crystal; symmetry; method; result
Cd₂Hg₃STe₄; Cm, No. 8; PBEsol; V/N 32.3 Å^3/atom
ZrW₅N₆; P3̄m1, No. 164; HSE06; electronic DOS in a window of about ±0.4 eV centered on the Fermi energy 0.409 states/eV per atom